La2IrAg [P21/m] by r2SCAN -> volume 27 Å3/atom
Ba2AgO2F [R-3m] by HSE06 -> volume 23 Å3/atom